At the HSE06-D3//r2SCAN+rVV10 level, AlMe3 adsorbed on bare β-Si3N4(0001) (coverage 0.67 per nm², intact) (remark: not checked against measurements; the surface is metastable, as it has a lower form; at best metastable, as a reacted form is lower in r2SCAN+rVV10) shows an adsorption energy (against half a free Al2Me6 molecule) of -2.65 eV.
According to RPBE-D3//r2SCAN+rVV10, AlMe3 adsorbed on bare zinc-blende ZnS(110) (intact molecule, surface coverage 0.82 nm^-2) (remark: the same calculation in r2SCAN+rVV10 missed its lab check) has an adsorption energy (against half a free Al2Me6 molecule) of -0.50 eV.
At the ωB97M-V//r2SCAN+rVV10 level, the reaction As2(g) → As2* (adsorption of a growth species) on clean GaAs(110) (1.35 nm² cell) (remark: not checked against measurements) shows an adsorption energy (negative if bound) of -0.84 eV.
At the BEEF-vdW on rescaled rev-vdW-DF2 geometries level, atomic Cl on the stepped Ir(211) surface (1.4 Cl atoms/nm², most stable site) (remark: the same calculation in rev-vdW-DF2 missed its lab check on pure metals) shows an adsorption energy (Cl taken from gaseous HCl minus ½ H2, negative if exothermic) of -1.47 eV.
At the r2SCAN+rVV10 level, AlMe3 adsorbed on TiN(111), with a full layer of F in the places of the next N (intact molecule, surface coverage 1.08 nm^-2) (remark: not checked against measurements; an idealized termination) shows an adsorption energy (against half a free Al2Me6 molecule) of 0.02 eV.
At the BEEF-vdW on rescaled rev-vdW-DF2 geometries level, atomic N on the Si-terminated tetragonal WSi2(112) surface (1.2 N atoms/nm², most stable site) (remark: the same calculation in rev-vdW-DF2 missed its lab check on pure metals) shows an adsorption energy (N taken from gaseous NH3 minus 3/2 H2, negative if exothermic) of -0.04 eV.
At the HSE06-D3(BJ)//r2SCAN+rVV10 level, the reaction As2(g) → As2* (adsorption of a growth species) on unpassivated clean InP(110) surface (surface supercell of 1.47 nm²) (remark: not checked against measurements) shows an adsorption energy (negative if bound) of -1.58 eV.
At the RPBE-D3//r2SCAN+rVV10 level, AlMe2Cl adsorbed on chlorinated α-Al2O3(0001), with 5.1 terminal Cl and 5.1 bridging OH per nm² (coverage 0.73 per nm², intact) (remark: not checked against measurements) shows an adsorption energy (against half a free [AlMe2Cl]2 molecule) of 0.02 eV.
At the rev-vdW-DF2//r2SCAN+rVV10 level, the reaction GaCH3(g) → GaCH3* (adsorption of a growth species) on clean GaN(0001)-2×2 with Ga adatoms (1.05 nm² cell) (remark: not checked against measurements) shows an adsorption energy (negative if bound) of -2.39 eV.
According to r2SCAN+rVV10, AlMe3 adsorbed on bare monoclinic HfO2(001) (intact molecule, surface coverage 0.95 nm^-2) (remark: not checked against measurements; the surface is metastable, as it has a lower form; at best metastable, as a reacted form is lower in r2SCAN+rVV10) has an adsorption energy (against half a free Al2Me6 molecule) of -1.86 eV.
According to rev-vdW-DF2//r2SCAN+rVV10, AlMe3 adsorbed on Si(100)-(2×1), with one OH and one H on each dimer, and every OH on the same side of the row (intact molecule, surface coverage 0.85 nm^-2) (remark: not checked against measurements; at best metastable, as a reacted form is lower in r2SCAN+rVV10) has an adsorption energy (against half a free Al2Me6 molecule) of -0.71 eV.
At the RPBE-D3(0) on r2SCAN+rVV10 geometries level, a single N$_2$ molecule on freestanding graphene with a pore formed by removing two fused rings (ten carbons) and capping each of the 8 edge atoms with one H (remark: r2SCAN+rVV10 missed its lab check on the few such cases measured) shows an adsorption energy (in its physisorption well, negative if bound) of -0.137 eV.
According to rev-vdW-DF2, an adsorbed Si atom on the Rh(100) surface (most favorable site, 1.7 Si atoms nm⁻²) (remark: this method missed its lab check on pure metals) has an adsorption energy (Si taken from solid Si, negative if exothermic) of -2.00 eV.
At the rev-vdW-DF2 level, atomic F on the Si-terminated CoSi2(111) surface (2.0 F atoms/nm², most stable site) (remark: this method missed its lab check on pure metals; the thin clean slab is slightly more stable with its upper planes slid) shows an adsorption energy (F taken from gaseous HF minus ½ H2, negative if exothermic) of -1.16 eV.
According to RPBE on rescaled rev-vdW-DF2 geometries, O adsorbed on Si-terminated IrSi(011) (axes b < a < c, 1.3 O atoms/nm², most stable site) (remark: the same calculation in rev-vdW-DF2 missed its lab check on pure metals) has an adsorption energy (O taken from gaseous H2O minus H2, negative if exothermic) of 0.37 eV.
At the r2SCAN+rVV10 on rescaled rev-vdW-DF2 geometries level, an adsorbed Si atom on the Mo(111) surface (most favorable site, 1.9 Si atoms nm⁻²) (remark: the same calculation in rev-vdW-DF2 missed its lab check on pure metals) shows an adsorption energy (Si taken from solid Si, negative if exothermic) of -1.82 eV.